First-principles data

1. zinc-blende InP (space group F-43m), N on P's site next to a vacancy of In, charge -2, spin 1/2, about Cs symmetry, nucleus: P with 3 In at 2.52 to 2.53 Å, 3.99 Å from the atom with the most spin, mean of 2 alike: DFT-HSE06 (remark: the isotropic part lacks core polarization) ³¹P Fermi contact hyperfine constant 62.8 MHz, ³¹P anisotropic hyperfine coupling constant b (A∥ = a + 2b) 6.28 MHz
2. zinc blende gallium phosphide (space group #216), Cu(Ga) defect, charge 0, spin 1, about C3v symmetry, nucleus: P with 4 Ga at 2.36 to 2.37 Å, 5.98 Å from the atom with the most spin, mean of 3 alike: DFT-HSE06 (remark: sensitive to the k-mesh; the isotropic part lacks core polarization) ³¹P Fermi contact hyperfine constant 6.23 MHz, ³¹P anisotropic hyperfine coupling constant b (A∥ = a + 2b) 4.35 MHz